At the DFT (r2SCAN) level, intermetallic ZrPd9Al2 (space group P4/mmm) shows an interband ε2 (3 eV) of 13 and an interband ε2 (5 eV) of 6.5.